DFT results

first transition state in the aqueous cleavage of the Si-C bond of Si(OH)-CH2 at a corner of the cage Si4(CH2)6, whose other corners bear H (a cluster model of SiC) by water, 3 further explicit waters, in pure water, dissociative path; at this point: Si-C breaks and 3 H transfers by ωB97M-V/SMD//B3LYP-D4 → Si-C Wiberg bond order (bond to the leaving group) 0.46, intrinsic atomic orbital charge on the central Si 1.58 e, intrinsic atomic orbital charge on the leaving C -1.10 e
the intermediate in the aqueous cleavage of the Si-C bond of SiF3-CH2CH2SiH3 (a cluster model of SiC or SiCO) by OH⁻, 3 further explicit waters, etchant at 1 mol/L, associative path; at this point: adduct by ωB97M-V/SMD//B3LYP-D4 → Si-C Wiberg bond order (bond to the leaving group) 0.74, intrinsic atomic orbital charge on the central Si 1.91 e, intrinsic atomic orbital charge on the leaving C -0.73 e, Si-O Wiberg bond order (new bond) 0.68
the first transition state in the aqueous cleavage of the Si-C bond of SiF3-CH2OH (a cluster model of a low-k film, as made or after a plasma) by OH⁻, 3 further explicit waters, etchant at 1 mol/L, associative path; at this point: Si-O forms and H transfer by ωB97M-V/SMD//B3LYP-D4 → Si-C Wiberg bond order (bond to the leaving group) 0.83, intrinsic atomic orbital charge on the central Si 1.94 e, intrinsic atomic orbital charge on the leaving C -0.47 e, Si-O Wiberg bond order (forming bond) 0.10
intermediate in the aqueous cleavage of the Si-C bond of Si(OH)3-CH3 (a cluster model of a low-k organosilicate) by HF2⁻, 1 further explicit water, etchant at 1 mol/L, associative path; at this point: adduct by ωB97M-V/SMD//B3LYP-D4 → Si-C Wiberg bond order (bond to the leaving group) 0.75, intrinsic atomic orbital charge on the central Si 1.83 e, intrinsic atomic orbital charge on the leaving C -0.94 e, Si-F Wiberg bond order (new bond) 0.45
intermediate in the aqueous cleavage of the Si-C bond of Si(OSiH3)(OH)2-CH3 (a cluster model of a low-k organosilicate) by NH2O⁻, 3 further explicit waters, etchant at 1 mol/L, associative path; at this point: adduct by ωB97M-V/SMD//B3LYP-D4 → Si-C Wiberg bond order (bond to the leaving group) 0.75, intrinsic atomic orbital charge on the central Si 1.76 e, intrinsic atomic orbital charge on the leaving C -0.93 e
first intermediate in the aqueous cleavage of the Si-C bond of Si(OH)3-CH3 (a cluster model of a low-k organosilicate) by acid hydrolysis with H3O⁺, 2 further explicit waters, etchant at 1 mol/L, dissociative path; at this point: with the bond broken and nothing in its place by ωB97M-V/SMD//B3LYP-D4 → Si-C Wiberg bond order (bond to the leaving group) 0.04, intrinsic atomic orbital charge on the central Si 1.99 e, intrinsic atomic orbital charge on the leaving C -0.66 e
first transition state in the aqueous cleavage of the Si-C bond of Si(OH)3-CH2F (a cluster model of a low-k film, as made or after a plasma) by HF, 3 further explicit waters, etchant at 1 mol/L, associative path; at this point: Si-F forms and H transfer by ωB97M-V/SMD//B3LYP-D4 → Si-C Wiberg bond order (bond to the leaving group) 0.75, intrinsic atomic orbital charge on the central Si 1.82 e, intrinsic atomic orbital charge on the leaving C -0.38 e, Si-F Wiberg bond order (forming bond) 0.15